Calculated properties

r2SCAN with the gap of HSE06, with independent particles gives Bi2O3 in P-421c a largest principal refractive index in the long-wavelength limit of 2.31 and a single-oscillator energy E0 of 6.6 eV.